Simulation summary

| Compound | Space group | Method | Enthalpy of formation [eV/atom] |
|---|---|---|---|
| orthorhombic CsN2Ta | Pnma, #62 | GGA-PBE | -0.92 |